Crystal & Symmetry & System & Functional & Vacuum work function [eV] \\
\hline
CaPdAgSi2 & - & slab model of the (100) surface, ~10 Å thick, outermost Ag replaced by Cd & r²SCAN & 4.27 \\
V4InC2Sb(11-20) surface & P-6m2, #187 & film thickness 4.6 Å & HSE & 4.17 \\
Ag3Te(0001) surface & P63/mmc, #194 & film thickness 9.5 Å & AM05 & 4.15 \\
ZrTiMn4 & - & slab model of the (10-10) surface, approximately 12 Å thick & r²SCAN & 3.55 \\